compound; space group; theory; modulus of elasticity in shear [GPa]; Young modulus [GPa]
ZrFe2Si2; I4/mmm; DFT-PBEsol; 95; 246